First-principles data

[MACE-MPA-0 (machine-learned potential)] AlGaS3 in R32: G_VRH = 33.64 GPa, Hill Young's modulus EH = 89.87 GPa, C11 = 148.5 GPa, C12 = 77.70 GPa, C13 = 52.98 GPa, C33 = 156.6 GPa
[DFT (r2SCAN)] Ga3AsSb2 in Imm2: G_VRH = 37.65 GPa, Hill Young's modulus EH = 93.26 GPa, polycrystalline Poisson's ratio ν (Hill average) = 0.238, empirically estimated Vickers hardness = 5.686 GPa, longitudinal wave speed cL in a polycrystal = 4.479 km/s
[SevenNet-l3i5+D3(BJ) (machine-learned potential)] Cd3In2SnO8 in Cm: G_VRH = 24.82 GPa, Hill Young's modulus EH = 69.70 GPa, polycrystalline Poisson's ratio ν (Hill average) = 0.404, longitudinal wave speed cL in a polycrystal = 4.827 km/s, transverse acoustic velocity vT in polycrystalline form = 1.935 km/s, Debye temperature from elastic wave velocities = 267.2 K
[PET-OMat-S (machine-learned potential)] NbMnB2 in Amm2: G_VRH = 165.1 GPa, Hill Young's modulus EH = 401.8 GPa, polycrystalline Poisson's ratio ν (Hill average) = 0.217, longitudinal wave speed cL in a polycrystal = 8.109 km/s, transverse acoustic velocity vT in polycrystalline form = 4.876 km/s, Debye temperature from elastic wave velocities = 742.0 K
[DFT (PBE)] Zn2PbGeO6 in R3: G_VRH = 63.13 GPa, Hill Young's modulus EH = 165.7 GPa, C11 = 264.0 GPa, C12 = 125.6 GPa, C13 = 87.71 GPa
[MEAM (force field)] MnFe7 in P2/m: G_VRH = 82.98 GPa, Hill Young's modulus EH = 213.4 GPa
[GFN1-xTB (tight binding)] In8P7As in R3: G_VRH = 26.53 GPa, Hill Young's modulus EH = 70.26 GPa, C11 = 96.94 GPa, C12 = 43.51 GPa, C13 = 51.21 GPa, C33 = 119.3 GPa
[PET-OMat-S (machine-learned potential)] LuLaIr6B4 in P6/mmm: G_VRH = 113.8 GPa, Hill Young's modulus EH = 295.2 GPa, C11 = 428.7 GPa, C12 = 118.5 GPa, C13 = 198.8 GPa, C33 = 298.1 GPa
[SevenNet-l3i5 (machine-learned potential)] ordered Hf0.6Zr0.4N in Immm: G_VRH = 121.2 GPa, Hill Young's modulus EH = 314.0 GPa, polycrystalline Poisson's ratio ν (Hill average) = 0.295, longitudinal wave speed cL in a polycrystal = 6.160 km/s, transverse acoustic velocity vT in polycrystalline form = 3.319 km/s, Debye temperature from elastic wave velocities = 483.3 K
[PET-MAD-S 1.6 (machine-learned potential)] ordered Cd0.5Zn0.5Te in P-4m2: G_VRH = 18.53 GPa, Hill Young's modulus EH = 48.51 GPa, C11 = 70.26 GPa, C12 = 20.41 GPa, C13 = 34.83 GPa, C33 = 60.63 GPa
[PET-OMAD-S+D3(BJ) (machine-learned potential)] Ga3AlAs3Sb in Amm2: G_VRH = 34.75 GPa, Hill Young's modulus EH = 88.38 GPa, polycrystalline Poisson's ratio ν (Hill average) = 0.272, empirically estimated Vickers hardness = 5.247 GPa, longitudinal wave speed cL in a polycrystal = 4.630 km/s, transverse acoustic velocity vT in polycrystalline form = 2.592 km/s
[PET-OMAD-S (machine-learned potential)] In3Al3P4As2 in Cm: G_VRH = 32.72 GPa, Hill Young's modulus EH = 84.56 GPa
[PET-OMat-S (machine-learned potential)] TiSiC2 in P63mc: G_VRH = 79.77 GPa, Hill Young's modulus EH = 208.4 GPa, C11 = 328.0 GPa, C12 = 107.0 GPa, C13 = 121.6 GPa, C33 = 264.2 GPa
[MACE-MPA-0 (machine-learned potential)] Sc3AlO6 in R3: G_VRH = 89.80 GPa, Hill Young's modulus EH = 230.6 GPa, C11 = 320.7 GPa, C12 = 142.5 GPa, C13 = 104.3 GPa, C33 = 270.0 GPa
[SevenNet-l3i5 (machine-learned potential)] CSi3O8 in C2/m (remark: doubtful: it relaxed to a cell whose proportions differ from the given one's by over 8%): G_VRH = 133.4 GPa, Hill Young's modulus EH = 306.0 GPa, polycrystalline Poisson's ratio ν (Hill average) = 0.147, longitudinal wave speed cL in a polycrystal = 8.898 km/s, transverse acoustic velocity vT in polycrystalline form = 5.725 km/s, Debye temperature from elastic wave velocities = 950.9 K
[DFT (PBEsol)] LaLuO3 in P3m1: G_VRH = 30.30 GPa, Hill Young's modulus EH = 84.67 GPa, C11 = 225.2 GPa, C12 = 157.6 GPa, C13 = 90.88 GPa
[rev-vdW-DF2] GaP in P-6m2: G_VRH = 22.71 GPa, Hill Young's modulus EH = 57.61 GPa, C11 = 188.5 GPa, C12 = 84.41 GPa, C13 = 8.64 GPa; vs observed: GaP (F-43m): shear modulus 56.5 GPa, Young's modulus 140 GPa
[Stillinger-Weber (force field)] Cd4Hg2SeS5 in P3m1: G_VRH = 33.26 GPa, Hill Young's modulus EH = 84.67 GPa, C11 = 109.8 GPa, C12 = 39.42 GPa, C13 = 36.58 GPa, C33 = 113.8 GPa
[PET-OMat-S (machine-learned potential)] LuCo3Ag2 in P6/mmm: G_VRH = 53.95 GPa, Hill Young's modulus EH = 140.9 GPa, C11 = 204.2 GPa, C12 = 93.57 GPa, C13 = 65.89 GPa, C33 = 229.6 GPa
[DFT (PBEsol)] delafossite AgInO2 in R-3m: G_VRH = 31.62 GPa, Hill Young's modulus EH = 87.42 GPa, C11 = 170.6 GPa, C12 = 73.18 GPa, C13 = 90.61 GPa
[MACE-MPA-0+D3(BJ) (machine-learned potential)] BaSc2TiO6 in Imm2: G_VRH = 53.57 GPa, Hill Young's modulus EH = 140.3 GPa, polycrystalline Poisson's ratio ν (Hill average) = 0.309, longitudinal wave speed cL in a polycrystal = 6.378 km/s, transverse acoustic velocity vT in polycrystalline form = 3.351 km/s, Debye temperature from elastic wave velocities = 475.5 K
[SevenNet-l3i5+D3(BJ) (machine-learned potential)] Mg2SbI in R3m: G_VRH = 8.41 GPa, Hill Young's modulus EH = 23.01 GPa, C11 = 45.59 GPa, C12 = 30.71 GPa, C13 = 16.45 GPa, C33 = 46.67 GPa
[SevenNet-0 (machine-learned potential)] Li6CdCl8 in Fm-3m: G_VRH = 16.74 GPa, Hill Young's modulus EH = 42.40 GPa, C11 = 47.30 GPa, C12 = 21.77 GPa, C44 = 20.07 GPa, polycrystalline Poisson's ratio ν (Hill average) = 0.267
[SevenNet-0+D3(BJ) (machine-learned potential)] HgMg2S2Se in Imm2: G_VRH = 14.89 GPa, Hill Young's modulus EH = 40.76 GPa, polycrystalline Poisson's ratio ν (Hill average) = 0.369, longitudinal wave speed cL in a polycrystal = 4.026 km/s, transverse acoustic velocity vT in polycrystalline form = 1.835 km/s, Debye temperature from elastic wave velocities = 211.9 K